CAM-B3LYP gives Al$_3$InS$_6$ in Cm ((001) biaxial strain, ε = +3%) a calculated energy gap of 6.41 eV.